First-principles data

KScRu<sub>2</sub>O<sub>6</sub> (P4/mmm), under 6 GPa by vdW-DF-cx → density of states within about 0.2 eV of the Fermi level 0.605 states/eV per atom
TaMoIr<sub>2</sub>Co<sub>4</sub> (Cmmm), -0.75% strain applied along the [001] axis by r²SCAN → density of states within about 0.2 eV of the Fermi level 0.448 states/eV per atom, spin polarisation near the Fermi level -35.89 %, largest spin moment on one atom 0.831 μB
Ta<sub>5</sub>Ni (C2/m) by r²SCAN → density of states within about 0.2 eV of the Fermi level 0.835 states/eV per atom, energy relative to the P4/mmm structure -1.96 meV/atom
Sc<sub>2</sub>TeS (R3m), (10-10) biaxial strain, ε = +1% by r²SCAN (remark: doubtful: the k-mesh, or the interpolation on it, may be too coarse) → density of states within about 0.2 eV of the Fermi level 0.225 states/eV per atom, mean Fermi velocity 2.743 10⁵ m/s
MnFe<sub>4</sub>Al<sub>3</sub> (P4/mmm), -1% strain applied along the [001] axis by PBEsol (remark: doubtful: the run may have ended in a false, metastable or unconverged electronic or spin state) → density of states within about 0.2 eV of the Fermi level 1.142 states/eV per atom, spin polarisation near the Fermi level 17.98 %, magnetocrystalline anisotropy (positive for an easy axis) 0.005 meV/atom, magnetocrystalline anisotropy per volume (positive for an easy axis) 0.077 MJ/m³, orbital moment of the most magnetic element 0.015 μB
LaY<sub>3</sub>Co<sub>2</sub>In<sub>2</sub> (Cm), (001) biaxial strain, ε = +1% by PBEsol → density of states within about 0.2 eV of the Fermi level 0.733 states/eV per atom, energy relative to the unstrained cell 1.367 meV/atom, mean in-plane stress, positive in tension 0.977 GPa
ScV<sub>2</sub>Ga<sub>4</sub> (I4/mmm) by AM05 → density of states within about 0.2 eV of the Fermi level 0.531 states/eV per atom
BaSrSn<sub>4</sub> (P2/m) by r²SCAN → density of states within about 0.2 eV of the Fermi level 0.062 states/eV per atom
Ti<sub>3</sub>W<sub>5</sub> (Im-3m) by AM05 → density of states within about 0.2 eV of the Fermi level 1.306 states/eV per atom
MgAuAg (I4mm) by HISS → density of states within about 0.2 eV of the Fermi level 0.252 states/eV per atom, mean Fermi velocity 13.98 10⁵ m/s
tetragonal molybdenum dioxide, (110) biaxial strain, ε = +0.75% by PBEsol → density of states within about 0.2 eV of the Fermi level 0.469 states/eV per atom, spin polarisation near the Fermi level 37.17 %, largest spin moment on one atom 1.258 μB, energy relative to the unstrained cell 1.999 meV/atom, mean in-plane stress, positive in tension 4.139 GPa
1T-NbS2 (P-3m1), -1% uniaxial strain along [11-20] by rev-vdW-DF2 → density of states within about 0.2 eV of the Fermi level 0.553 states/eV per atom, mean Fermi velocity 4.741 10⁵ m/s, energy relative to the unstrained cell 0.937 meV/atom, uniaxial stress, positive in tension -1.577 GPa
NiPt<sub>2</sub>Cu<sub>3</sub> (Pmmm) by rMS-RPBEl → density of states within about 0.2 eV of the Fermi level 0.647 states/eV per atom, spin polarisation near the Fermi level -34.99 %, largest spin moment on one atom 0.875 μB
Zr<sub>2</sub>GeC MAX phase, (0001) biaxial strain, ε = +0.75% by mTASK → density of states within about 0.2 eV of the Fermi level 0.342 states/eV per atom
Sc4AsSe3 (Cmmm), +1.5% uniaxial strain along [010] by r²SCAN → density of states within about 0.2 eV of the Fermi level 0.489 states/eV per atom, energy relative to the unstrained cell 2.394 meV/atom, uniaxial stress, positive in tension 2.544 GPa
Ti2VNi3 (R-3m), -1% uniaxial strain along [1-100] by r²SCAN → density of states within about 0.2 eV of the Fermi level 1.255 states/eV per atom, energy relative to the unstrained cell 0.960 meV/atom, uniaxial stress, positive in tension -2.479 GPa
Zr<sub>3</sub>ReAl<sub>3</sub>Si<sub>2</sub> (P-62m), +1% strain applied along the [0001] axis by HSE06 → density of states within about 0.2 eV of the Fermi level 0.438 states/eV per atom, energy relative to the unstrained cell 0.935 meV/atom, uniaxial stress, positive in tension 1.990 GPa
infinite-layer LaNiO<sub>2</sub> by r²SCAN → density of states within about 0.2 eV of the Fermi level 0.119 states/eV per atom, spin polarisation near the Fermi level 62.41 %
Si<sub>2</sub>C<sub>3</sub> (R3m) by LDA → density of states within about 0.2 eV of the Fermi level 0.134 states/eV per atom
CrRuCo<sub>4</sub>Al<sub>2</sub> (R-3m) by HSE06 (remark: doubtful: the cell isn't fully relaxed) → density of states within about 0.2 eV of the Fermi level 0.472 states/eV per atom, spin polarisation near the Fermi level -13.52 %, largest spin moment on one atom 3.089 μB
TiAg<sub>2</sub>Al (P4/mmm) by HSE06 → density of states within about 0.2 eV of the Fermi level 0.386 states/eV per atom, spin polarisation near the Fermi level 8.79 %, shear modulus (Hill average) 42.20 GPa, Young's modulus (Hill average) 111.6 GPa, elastic constant C11 167.8 GPa, elastic constant C12 59.63 GPa
NbV<sub>5</sub> (P-3m1), uniaxial ε_[0001] = +2%, ε<sub>⊥</sub> = 0 by r²SCAN → density of states within about 0.2 eV of the Fermi level 1.622 states/eV per atom, energy relative to the unstrained cell 4.019 meV/atom, uniaxial stress, positive in tension 4.254 GPa
SrCa3Cu4 (P3m1), +1% uniaxial strain along [1-100] by r²SCAN → density of states within about 0.2 eV of the Fermi level 0.517 states/eV per atom, energy relative to the unstrained cell 0.453 meV/atom, uniaxial stress, positive in tension 0.532 GPa
Hf<sub>3</sub>Si<sub>5</sub>Ge (C2) by HSE06 → density of states within about 0.2 eV of the Fermi level 0.290 states/eV per atom